Compound; Case; Method; Remark; Nuclear quadrupole coupling constant C_Q of ¹⁷O [MHz]; Quadrupole asymmetry parameter η
amorphous InGaZnO4 (a-InGaZnO4); "O atom (bonded to 2 In and 2 Ga; 2.83 Å from the defect) at an O vacancy holding one H (charge +1; as H on metal; the missing O was bonded to 1 In, 1 Ga and 1 Zn; nearest metals Ga at 1.7 Å, Zn at 2.1 Å, In at 2.3 Å, Zn at 2.8 Å and Zn at 3.0 Å)"; r²SCAN; "such values missed their lab check; a learned potential made the glass"; 1.86; 0.17